Relaxed structures from a DFT study of these cases:
- H2 adsorbed on a full inhibitor layer of butanal (bound by butanal → C4H7O* + ½ H2; 5.6 per nm²) on bare TiN(100)
- the reaction C4H7O* + H2 → butanal + H* at a full inhibitor layer of butanal (bound by butanal → C4H7O* + ½ H2; 5.6 per nm²) on bare TiN(100)

They can include metastable forms and reference structures, such as a clean host or a free molecule. Learned potentials proposed many of the starting structures, and made any amorphous part.

A slab (C40H70N80O10Ti80), relaxed in r2SCAN+rVV10 with the first 80 atoms held:
280
Lattice="13.3585 0 0 0 13.3585 0 0 0 30" pbc="T T F"
N 0 0 6
N 6.679 0 6
Ti 4.676 0.668 6
Ti 11.355 0.668 6
N 2.672 1.336 6
N 9.351 1.336 6
Ti 0.668 2.004 6
Ti 7.347 2.004 6
N 5.343 2.672 6
N 12.023 2.672 6
Ti 3.34 3.34 6
Ti 10.019 3.34 6
N 1.336 4.008 6
N 8.015 4.008 6
Ti 6.011 4.676 6
Ti 12.691 4.676 6
N 4.008 5.343 6
N 10.687 5.343 6
Ti 2.004 6.011 6
Ti 8.683 6.011 6
N 0 6.679 6
N 6.679 6.679 6
Ti 4.676 7.347 6
Ti 11.355 7.347 6
N 2.672 8.015 6
N 9.351 8.015 6
Ti 0.668 8.683 6
Ti 7.347 8.683 6
N 5.343 9.351 6
N 12.023 9.351 6
Ti 3.34 10.019 6
Ti 10.019 10.019 6
N 1.336 10.687 6
N 8.015 10.687 6
Ti 6.011 11.355 6
Ti 12.691 11.355 6
N 4.008 12.023 6
N 10.687 12.023 6
Ti 2.004 12.691 6
Ti 8.683 12.691 6
Ti 0 0 8.112
Ti 6.679 0 8.112
N 4.676 0.668 8.112
N 11.355 0.668 8.112
Ti 2.672 1.336 8.112
Ti 9.351 1.336 8.112
N 0.668 2.004 8.112
N 7.347 2.004 8.112
Ti 5.343 2.672 8.112
Ti 12.023 2.672 8.112
N 3.34 3.34 8.112
N 10.019 3.34 8.112
Ti 1.336 4.008 8.112
Ti 8.015 4.008 8.112
N 6.011 4.676 8.112
N 12.691 4.676 8.112
Ti 4.008 5.343 8.112
Ti 10.687 5.343 8.112
N 2.004 6.011 8.112
N 8.683 6.011 8.112
Ti 0 6.679 8.112
Ti 6.679 6.679 8.112
N 4.676 7.347 8.112
N 11.355 7.347 8.112
Ti 2.672 8.015 8.112
Ti 9.351 8.015 8.112
N 0.668 8.683 8.112
N 7.347 8.683 8.112
Ti 5.343 9.351 8.112
Ti 12.023 9.351 8.112
N 3.34 10.019 8.112
N 10.019 10.019 8.112
Ti 1.336 10.687 8.112
Ti 8.015 10.687 8.112
N 6.011 11.355 8.112
N 12.691 11.355 8.112
Ti 4.008 12.023 8.112
Ti 10.687 12.023 8.112
N 2.004 12.691 8.112
N 8.683 12.691 8.112
N 6.679 -0.001 10.23
Ti 4.667 0.65 10.218
Ti 11.371 0.657 10.222
N 2.674 1.341 10.227
N 9.354 1.331 10.24
Ti 0.668 1.984 10.22
Ti 7.35 2.025 10.21
N 5.339 2.667 10.24
N 12.022 2.675 10.225
Ti 3.346 3.364 10.212
Ti 10.003 3.352 10.208
N 1.327 4.006 10.25
Ti 6.016 4.672 10.234
Ti 12.678 4.709 10.209
Ti 2.012 6.014 10.241
Ti 8.706 6.005 10.23
Ti 4.671 7.343 10.234
Ti 11.356 7.355 10.229
Ti 0.644 8.67 10.23
Ti 7.352 8.709 10.233
Ti 3.37 10.031 10.229
Ti 10.032 9.998 10.228
N 1.34 10.677 10.24
Ti 6.005 11.334 10.215
Ti 12.689 11.361 10.231
N 10.685 12.016 10.235
Ti 1.993 12.689 10.223
Ti 8.679 12.671 10.217
N 8.012 4.013 10.264
N 4.011 5.347 10.267
N 10.688 5.349 10.261
N 0.003 6.683 10.273
N 6.689 6.684 10.265
N 2.669 8.024 10.266
N 9.35 8.012 10.273
N 5.347 9.343 10.268
N 12.025 9.352 10.273
N 8.02 10.688 10.268
N 4.007 12.025 10.264
N 0.002 13.355 10.267
Ti 6.672 0.004 12.201
Ti 2.664 1.333 12.206
Ti 12.033 2.648 12.196
N 12.678 4.65 12.242
Ti 1.332 10.699 12.218
Ti 10.697 12.042 12.219
N 4.675 0.68 12.317
N 11.352 0.672 12.347
Ti 9.335 1.334 12.294
N 0.667 2.003 12.331
N 7.326 1.981 12.283
Ti 5.342 2.674 12.3
N 3.309 3.32 12.282
N 10.044 3.328 12.261
Ti 1.33 4.015 12.3
N 6.041 4.674 12.322
N 2.028 6.012 12.327
N 8.68 5.984 12.287
Ti 6.674 6.67 12.29
N 4.679 7.323 12.315
N 11.359 7.351 12.316
Ti 2.689 8.01 12.322
N 0.675 8.695 12.346
N 7.334 8.7 12.29
N 3.33 10.043 12.287
N 10.027 10.035 12.306
N 6.012 11.372 12.304
N 12.696 11.366 12.323
N 2.003 12.694 12.319
N 8.686 12.708 12.313
Ti 8.017 3.993 12.435
Ti 4.003 5.328 12.439
Ti 13.342 6.691 12.439
Ti 10.692 5.313 12.546
Ti 9.378 8.021 12.463
Ti 5.36 9.362 12.454
Ti 8.02 10.712 12.538
Ti 4.01 12.048 12.543
Ti 0.006 0.012 12.6
Ti 12.034 9.361 12.595
O 8.214 3.59 14.345
O 4.148 4.958 14.344
O 0.084 6.316 14.313
O 9.092 7.929 14.303
O 5.091 9.238 14.335
O 0.029 0.022 14.424
O 10.729 5.239 14.363
O 11.963 9.372 14.412
O 7.976 10.821 14.368
O 3.981 12.159 14.383
H 7.887 0.943 14.706
H 3.743 2.315 14.7
C 9.092 2.681 14.701
H 12.915 3.725 14.742
C 8.896 1.332 14.793
C 4.98 4.029 14.772
C 0.868 5.373 14.782
C 4.742 2.693 14.889
H 10.089 3.066 14.932
C 0.576 4.053 14.931
H 3.468 7.102 14.858
C 7.933 7.804 14.935
C 3.894 9.181 14.877
C 3.083 8.104 15.041
H 9.867 12.799 15.03
H 5.968 4.381 15.077
H 1.866 5.696 15.089
H 7.815 5.698 15.082
H 7.461 8.744 15.208
H 3.515 10.137 15.233
H 10.911 0.828 15.283
C 7.324 6.648 15.277
H 5.678 0.826 15.38
H 1.514 2.175 15.397
H 0.969 7.893 15.441
C 9.903 0.448 15.464
C 7.464 11.225 15.526
H 6.646 11.948 15.452
H 2.539 13.115 15.491
C 10.63 5.578 15.645
C 11.403 9.567 15.605
C 3.429 12.482 15.55
H 6.641 2.266 15.737
H 10.781 10.464 15.676
C 13.216 13.323 15.745
C 5.632 1.855 15.755
C 1.463 3.199 15.786
H 2.474 3.607 15.752
H 5.274 6.252 15.846
H 10.204 6.565 15.816
C 1.871 8.274 15.918
H 0.019 11.256 15.913
H 1.7 9.348 16.069
H 13.066 0.933 16.22
C 6.185 6.69 16.255
H 11.448 3.818 16.443
H 5.942 7.735 16.467
H 12.18 7.859 16.518
C 13.222 12.188 16.451
C 11.015 4.792 16.659
C 11.57 8.751 16.651
H 8.681 10.011 16.691
C 7.893 10.759 16.706
H 4.755 11.373 16.713
C 3.888 12.031 16.726
C 9.635 0.355 16.966
H 8.59 0.102 17.152
H 4.08 1.512 17.239
C 5.119 1.845 17.196
C 1.002 3.175 17.246
H 2.258 6.527 17.159
H 6.814 4.919 17.349
C 2.065 7.597 17.276
H 9.836 1.317 17.445
H 13.344 2.79 17.35
H 10.254 12.946 17.435
C 6.556 5.964 17.549
H 5.17 2.852 17.618
H 1.009 4.188 17.656
H 5.713 1.175 17.823
H 2.921 8.025 17.805
H 1.663 2.552 17.853
H 1.178 7.711 17.905
H 6.586 11.931 17.914
C 12.973 12.092 17.92
H 2.35 12.91 17.89
H 7.427 6.427 18.02
C 10.909 8.964 17.974
H 10.498 9.978 18.023
C 7.333 11.139 18.033
C 3.258 12.319 18.045
C 10.876 5.163 18.096
H 10.042 8.292 18.067
H 12.039 11.537 18.074
H 10.385 6.137 18.172
H 5.891 9.52 18.178
H 2.28 10.387 18.241
H 12.121 0.698 18.311
H 5.729 5.977 18.263
H 0.383 11.451 18.364
H 9.091 3.988 18.481
H 0.495 0.596 18.607
H 11.869 5.277 18.551
C 12.913 0.047 18.684
H 8.128 11.558 18.664
H 3.928 12.935 18.659
C 6.723 9.934 18.754
C 2.938 11.039 18.819
H 10.598 3.152 18.866
C 10.093 4.121 18.896
H 7.465 9.14 18.869
H 3.851 10.478 19.029
H 12.22 7.689 19.136
H 12.706 9.382 19.122
C 11.843 8.714 19.155
H 6.357 10.203 19.747
H 12.718 13.223 19.742
H 2.454 11.262 19.772
H 9.996 4.413 19.943
H 11.329 8.864 20.107

A slab (C40H70N80O10Ti80), relaxed in r2SCAN+rVV10 with the first 80 atoms held:
280
Lattice="13.3585 0 0 0 13.3585 0 0 0 30" pbc="T T F"
N 0 0 6
N 6.679 0 6
Ti 4.676 0.668 6
Ti 11.355 0.668 6
N 2.672 1.336 6
N 9.351 1.336 6
Ti 0.668 2.004 6
Ti 7.347 2.004 6
N 5.343 2.672 6
N 12.023 2.672 6
Ti 3.34 3.34 6
Ti 10.019 3.34 6
N 1.336 4.008 6
N 8.015 4.008 6
Ti 6.011 4.676 6
Ti 12.691 4.676 6
N 4.008 5.343 6
N 10.687 5.343 6
Ti 2.004 6.011 6
Ti 8.683 6.011 6
N 0 6.679 6
N 6.679 6.679 6
Ti 4.676 7.347 6
Ti 11.355 7.347 6
N 2.672 8.015 6
N 9.351 8.015 6
Ti 0.668 8.683 6
Ti 7.347 8.683 6
N 5.343 9.351 6
N 12.023 9.351 6
Ti 3.34 10.019 6
Ti 10.019 10.019 6
N 1.336 10.687 6
N 8.015 10.687 6
Ti 6.011 11.355 6
Ti 12.691 11.355 6
N 4.008 12.023 6
N 10.687 12.023 6
Ti 2.004 12.691 6
Ti 8.683 12.691 6
Ti 0 0 8.112
Ti 6.679 0 8.112
N 4.676 0.668 8.112
N 11.355 0.668 8.112
Ti 2.672 1.336 8.112
Ti 9.351 1.336 8.112
N 0.668 2.004 8.112
N 7.347 2.004 8.112
Ti 5.343 2.672 8.112
Ti 12.023 2.672 8.112
N 3.34 3.34 8.112
N 10.019 3.34 8.112
Ti 1.336 4.008 8.112
Ti 8.015 4.008 8.112
N 6.011 4.676 8.112
N 12.691 4.676 8.112
Ti 4.008 5.343 8.112
Ti 10.687 5.343 8.112
N 2.004 6.011 8.112
N 8.683 6.011 8.112
Ti 0 6.679 8.112
Ti 6.679 6.679 8.112
N 4.676 7.347 8.112
N 11.355 7.347 8.112
Ti 2.672 8.015 8.112
Ti 9.351 8.015 8.112
N 0.668 8.683 8.112
N 7.347 8.683 8.112
Ti 5.343 9.351 8.112
Ti 12.023 9.351 8.112
N 3.34 10.019 8.112
N 10.019 10.019 8.112
Ti 1.336 10.687 8.112
Ti 8.015 10.687 8.112
N 6.011 11.355 8.112
N 12.691 11.355 8.112
Ti 4.008 12.023 8.112
Ti 10.687 12.023 8.112
N 2.004 12.691 8.112
N 8.683 12.691 8.112
N 6.679 -0.001 10.231
Ti 4.666 0.65 10.218
Ti 11.37 0.657 10.222
N 2.673 1.341 10.227
N 9.354 1.331 10.24
Ti 0.667 1.984 10.221
Ti 7.35 2.025 10.209
N 5.339 2.667 10.24
N 12.022 2.675 10.225
Ti 3.345 3.364 10.212
Ti 10.003 3.352 10.208
N 1.327 4.006 10.25
Ti 6.016 4.672 10.234
Ti 12.679 4.709 10.209
Ti 2.012 6.014 10.24
Ti 8.706 6.005 10.229
Ti 4.671 7.343 10.234
Ti 11.356 7.354 10.229
Ti 0.644 8.669 10.23
Ti 7.352 8.709 10.232
Ti 3.37 10.031 10.228
Ti 10.032 9.998 10.228
N 1.34 10.677 10.241
Ti 6.005 11.334 10.215
Ti 12.689 11.361 10.231
N 10.685 12.016 10.235
Ti 1.993 12.689 10.223
Ti 8.679 12.671 10.217
N 8.012 4.013 10.263
N 4.011 5.347 10.267
N 10.688 5.349 10.261
N 0.003 6.683 10.273
N 6.689 6.684 10.266
N 2.669 8.024 10.266
N 9.35 8.012 10.273
N 5.347 9.343 10.268
N 12.025 9.352 10.274
N 8.021 10.688 10.268
N 4.007 12.024 10.264
N 0.002 13.354 10.267
Ti 6.672 0.003 12.201
Ti 2.664 1.333 12.207
Ti 12.033 2.648 12.196
N 12.678 4.65 12.242
Ti 1.333 10.7 12.219
Ti 10.697 12.042 12.219
N 4.675 0.68 12.317
N 11.351 0.671 12.348
Ti 9.336 1.334 12.295
N 0.667 2.003 12.332
N 7.325 1.981 12.281
Ti 5.341 2.673 12.299
N 3.309 3.32 12.282
N 10.043 3.328 12.261
Ti 1.33 4.015 12.301
N 6.04 4.674 12.322
N 2.028 6.012 12.326
N 8.68 5.984 12.286
Ti 6.675 6.671 12.29
N 4.68 7.323 12.315
N 11.358 7.351 12.316
Ti 2.688 8.01 12.321
N 0.674 8.695 12.346
N 7.334 8.699 12.29
N 3.33 10.043 12.289
N 10.027 10.035 12.306
N 6.012 11.372 12.304
N 12.696 11.366 12.322
N 2.002 12.694 12.32
N 8.686 12.707 12.313
Ti 8.016 3.994 12.433
Ti 4.004 5.327 12.439
Ti 13.341 6.691 12.439
Ti 10.692 5.313 12.546
Ti 9.377 8.02 12.463
Ti 5.359 9.361 12.455
Ti 8.02 10.711 12.538
Ti 4.01 12.048 12.541
Ti 0.005 0.011 12.601
Ti 12.034 9.361 12.595
O 8.21 3.596 14.342
O 4.145 4.958 14.343
O 0.084 6.319 14.314
O 9.095 7.929 14.303
O 5.097 9.241 14.337
O 0.024 0.02 14.425
O 10.728 5.237 14.362
O 11.962 9.372 14.413
O 7.974 10.818 14.368
O 3.974 12.16 14.383
H 7.872 0.952 14.694
H 3.737 2.316 14.709
C 9.083 2.684 14.703
H 12.911 3.73 14.744
C 8.882 1.337 14.792
C 4.978 4.029 14.772
C 0.867 5.376 14.782
H 3.455 7.111 14.831
C 4.737 2.695 14.896
H 10.079 3.066 14.943
C 0.573 4.056 14.932
C 7.936 7.803 14.936
C 3.907 9.184 14.892
C 3.084 8.113 15.037
H 5.968 4.38 15.07
H 1.866 5.697 15.089
H 7.823 5.696 15.081
H 9.839 12.799 15.056
H 7.46 8.743 15.206
H 10.887 0.826 15.318
C 7.33 6.646 15.279
H 3.543 10.135 15.276
H 5.673 0.826 15.383
H 1.506 2.176 15.404
H 0.972 7.903 15.443
H 6.644 11.958 15.439
H 2.475 13.079 15.446
C 9.874 0.452 15.483
C 7.457 11.229 15.521
C 3.388 12.483 15.533
C 10.643 5.58 15.644
C 11.404 9.575 15.605
H 6.639 2.266 15.736
H 10.785 10.474 15.672
C 13.19 13.34 15.744
C 5.629 1.856 15.759
C 1.458 3.203 15.789
H 2.471 3.607 15.752
H 5.274 6.26 15.834
H 10.231 6.573 15.815
C 1.875 8.281 15.92
H 0.006 11.277 15.943
H 1.707 9.354 16.077
H 13.027 0.956 16.202
C 6.188 6.682 16.254
H 11.441 3.81 16.439
H 5.955 7.726 16.482
H 12.177 7.871 16.528
C 13.192 12.214 16.465
C 11.024 4.79 16.657
C 11.566 8.762 16.654
H 8.655 10.011 16.703
C 7.871 10.764 16.707
H 4.734 11.443 16.733
C 3.843 12.067 16.724
C 9.577 0.374 16.981
H 8.526 0.134 17.149
C 5.124 1.843 17.203
C 0.999 3.187 17.249
H 2.264 6.529 17.154
H 4.085 1.512 17.251
H 6.806 4.89 17.32
C 2.071 7.598 17.275
H 13.339 2.809 17.356
H 9.783 1.336 17.456
C 6.55 5.932 17.537
H 10.177 12.959 17.468
H 5.18 2.849 17.628
H 1.013 4.201 17.655
H 5.721 1.169 17.824
H 2.926 8.025 17.806
H 1.656 2.561 17.859
H 1.184 7.709 17.905
H 6.569 11.961 17.895
C 12.918 12.134 17.931
H 2.268 12.923 17.856
H 7.419 6.385 18.022
C 10.904 8.984 17.975
H 10.486 9.996 18.014
C 7.3 11.155 18.026
C 3.182 12.348 18.03
C 10.908 5.168 18.093
H 10.043 8.307 18.077
H 11.981 11.581 18.075
H 5.719 5.935 18.247
H 10.418 6.142 18.172
H 5.826 9.564 18.153
H 2.21 10.412 18.218
H 12.062 0.747 18.288
H 0.321 11.499 18.395
H 9.132 3.99 18.51
H 11.909 5.285 18.532
H 0.431 0.642 18.618
C 12.846 0.097 18.681
C 6.657 9.963 18.739
H 8.092 11.562 18.668
H 3.832 12.974 18.655
C 2.868 11.063 18.798
H 10.648 3.162 18.881
C 10.139 4.129 18.91
H 7.383 9.156 18.867
H 3.782 10.503 19.003
H 12.705 9.42 19.109
H 12.214 7.728 19.159
C 11.841 8.754 19.159
H 6.284 10.241 19.728
H 12.63 13.28 19.737
H 2.386 11.278 19.755
H 10.055 4.429 19.957
H 11.331 8.926 20.109

A slab (C36H64N80O9Ti80), relaxed in r2SCAN+rVV10 with the first 80 atoms held:
269
Lattice="13.3585 0 0 0 13.3585 0 0 0 30" pbc="T T F"
N 0 0 6
N 6.679 0 6
Ti 4.676 0.668 6
Ti 11.355 0.668 6
N 2.672 1.336 6
N 9.351 1.336 6
Ti 0.668 2.004 6
Ti 7.347 2.004 6
N 5.343 2.672 6
N 12.023 2.672 6
Ti 3.34 3.34 6
Ti 10.019 3.34 6
N 1.336 4.008 6
N 8.015 4.008 6
Ti 6.011 4.676 6
Ti 12.691 4.676 6
N 4.008 5.343 6
N 10.687 5.343 6
Ti 2.004 6.011 6
Ti 8.683 6.011 6
N 0 6.679 6
N 6.679 6.679 6
Ti 4.676 7.347 6
Ti 11.355 7.347 6
N 2.672 8.015 6
N 9.351 8.015 6
Ti 0.668 8.683 6
Ti 7.347 8.683 6
N 5.343 9.351 6
N 12.023 9.351 6
Ti 3.34 10.019 6
Ti 10.019 10.019 6
N 1.336 10.687 6
N 8.015 10.687 6
Ti 6.011 11.355 6
Ti 12.691 11.355 6
N 4.008 12.023 6
N 10.687 12.023 6
Ti 2.004 12.691 6
Ti 8.683 12.691 6
Ti 0 0 8.112
Ti 6.679 0 8.112
N 4.676 0.668 8.112
N 11.355 0.668 8.112
Ti 2.672 1.336 8.112
Ti 9.351 1.336 8.112
N 0.668 2.004 8.112
N 7.347 2.004 8.112
Ti 5.343 2.672 8.112
Ti 12.023 2.672 8.112
N 3.34 3.34 8.112
N 10.019 3.34 8.112
Ti 1.336 4.008 8.112
Ti 8.015 4.008 8.112
N 6.011 4.676 8.112
N 12.691 4.676 8.112
Ti 4.008 5.343 8.112
Ti 10.687 5.343 8.112
N 2.004 6.011 8.112
N 8.683 6.011 8.112
Ti 0 6.679 8.112
Ti 6.679 6.679 8.112
N 4.676 7.347 8.112
N 11.355 7.347 8.112
Ti 2.672 8.015 8.112
Ti 9.351 8.015 8.112
N 0.668 8.683 8.112
N 7.347 8.683 8.112
Ti 5.343 9.351 8.112
Ti 12.023 9.351 8.112
N 3.34 10.019 8.112
N 10.019 10.019 8.112
Ti 1.336 10.687 8.112
Ti 8.015 10.687 8.112
N 6.011 11.355 8.112
N 12.691 11.355 8.112
Ti 4.008 12.023 8.112
Ti 10.687 12.023 8.112
N 2.004 12.691 8.112
N 8.683 12.691 8.112
Ti 4.676 0.652 10.219
Ti 11.395 0.675 10.211
N 2.667 1.343 10.235
N 9.354 1.332 10.244
Ti 0.639 2.004 10.226
Ti 7.329 2.011 10.231
N 5.338 2.668 10.235
N 12.024 2.675 10.222
Ti 3.35 3.356 10.222
Ti 10.058 3.354 10.2
N 8.018 4.015 10.231
Ti 5.982 4.681 10.217
Ti 12.671 4.685 10.231
Ti 2.011 6.007 10.246
Ti 8.716 6.031 10.215
Ti 4.67 7.343 10.235
Ti 11.365 7.346 10.232
Ti 0.645 8.668 10.228
Ti 7.349 8.718 10.228
Ti 3.373 10.03 10.227
Ti 10.033 9.986 10.223
N 1.342 10.677 10.241
Ti 6.006 11.348 10.225
Ti 12.689 11.351 10.223
N 10.686 12.019 10.239
Ti 1.993 12.692 10.221
Ti 8.672 12.655 10.212
N 6.681 13.356 10.234
N 1.327 4.006 10.261
N 4.002 5.349 10.27
N 10.689 5.349 10.263
N 0.005 6.676 10.281
N 6.689 6.687 10.257
N 2.669 8.022 10.266
N 9.353 8.016 10.27
N 5.349 9.346 10.269
N 12.025 9.347 10.27
N 8.021 10.688 10.271
N 4.007 12.027 10.264
N 0.007 13.354 10.261
Ti 6.683 0.025 12.222
Ti 2.668 1.336 12.211
Ti 9.335 1.339 12.218
Ti 8.021 3.994 12.201
Ti 1.332 10.694 12.217
Ti 10.694 12.029 12.216
N 4.678 0.683 12.315
N 11.342 0.65 12.306
N 0.669 2.002 12.342
Ti 5.358 2.676 12.306
N 3.314 3.317 12.3
N 9.992 3.327 12.283
Ti 1.333 4.012 12.324
N 6.043 4.683 12.296
N 12.673 4.654 12.264
N 2.037 6.011 12.327
N 8.673 5.988 12.276
Ti 6.678 6.679 12.275
N 4.685 7.323 12.319
N 11.364 7.343 12.317
Ti 2.696 8.011 12.312
N 0.678 8.693 12.341
N 7.341 8.695 12.294
N 3.335 10.038 12.29
N 10.029 10.034 12.309
N 6.014 11.378 12.313
N 12.693 11.35 12.302
N 1.998 12.696 12.323
N 8.696 12.718 12.326
N 7.356 2.008 12.388
Ti 12.003 2.646 12.383
Ti 4.016 5.315 12.451
Ti 13.343 6.686 12.473
Ti 9.375 8.014 12.467
Ti 5.362 9.362 12.459
Ti 8.024 10.71 12.538
Ti 4.011 12.043 12.531
Ti 0.009 0.006 12.555
Ti 10.67 5.318 12.575
Ti 12.038 9.361 12.596
H 11.707 2.551 14.098
O 0.155 6.329 14.334
O 9.134 7.922 14.31
O 5.149 9.286 14.338
O 4.209 4.907 14.369
O 10.621 5.282 14.364
O 11.976 9.342 14.41
O 7.964 10.833 14.372
O 3.905 12.167 14.383
O 13.244 13.268 14.384
H 13.028 3.732 14.707
C 5.112 4.022 14.731
H 3.431 7.222 14.712
H 3.983 2.226 14.801
C 0.966 5.395 14.806
C 4.972 2.671 14.861
C 0.68 4.074 14.921
H 6.105 4.43 14.949
H 6.091 0.853 15.049
C 7.998 7.817 14.98
C 3.124 8.214 15.046
C 4.009 9.239 14.988
H 2.122 13.018 14.968
H 1.948 5.747 15.132
H 7.836 5.72 15.091
H 11.633 0.848 15.207
H 1.676 2.194 15.202
H 6.349 11.806 15.192
H 7.032 2.314 15.315
C 7.354 6.674 15.299
H 7.563 8.766 15.291
C 3.048 12.563 15.329
C 12.29 13.345 15.325
C 7.279 11.277 15.425
C 6.057 1.851 15.505
H 1.05 7.932 15.495
H 3.755 10.158 15.519
C 11.323 9.36 15.572
H 10.421 9.974 15.571
C 1.542 3.151 15.726
C 10.774 5.304 15.684
H 5.274 6.326 15.754
H 2.531 3.593 15.866
H 10.183 3.329 15.991
C 1.942 8.348 15.963
H 11.127 6.259 16.072
H 1.736 9.415 16.11
C 6.172 6.73 16.224
H 9.563 0.209 16.336
C 12.177 12.468 16.329
H 5.95 7.78 16.429
H 12.877 11.637 16.371
C 10.528 4.246 16.466
H 12.608 8.066 16.587
C 3.249 12.377 16.641
C 11.71 8.674 16.653
C 7.653 11.042 16.689
H 8.554 10.456 16.851
C 5.846 1.696 17.012
H 13.293 2.359 16.951
H 4.163 11.884 16.964
C 0.893 2.867 17.083
H 4.899 1.191 17.217
H 10.629 1.301 17.234
H 2.434 6.627 17.207
H 1.4 13.248 17.221
C 10.139 0.325 17.258
C 2.188 7.687 17.32
H 6.681 4.942 17.352
C 11.154 12.561 17.414
H 6.652 1.11 17.458
H 5.821 2.674 17.496
C 6.429 5.99 17.534
H 10.629 11.601 17.489
H 0.708 3.802 17.618
H 6.124 12.202 17.598
H 1.533 2.234 17.701
C 2.262 12.763 17.69
H 3.027 8.165 17.833
H 5.426 9.813 17.829
C 10.734 4.241 17.943
C 10.959 8.677 17.943
H 10.079 9.321 17.855
H 1.264 10.842 17.9
C 6.858 11.444 17.884
H 1.308 7.76 17.965
H 9.434 0.324 18.092
H 7.266 6.439 18.075
H 10.572 7.669 18.146
H 11.51 3.509 18.198
H 5.547 6.016 18.179
H 11.12 5.215 18.261
H 2.708 0.144 18.369
H 9.047 2.946 18.384
H 11.674 12.671 18.377
C 6.144 10.251 18.528
C 1.795 11.566 18.521
H 8.703 4.663 18.58
H 7.512 11.913 18.628
C 9.464 3.897 18.724
H 6.857 9.467 18.796
H 12.19 10.138 18.977
H 2.645 11.049 18.976
C 11.817 9.123 19.128
H 12.683 8.469 19.247
H 1.125 11.88 19.324
H 5.609 10.547 19.433
H 9.669 3.81 19.793
H 11.25 9.099 20.061
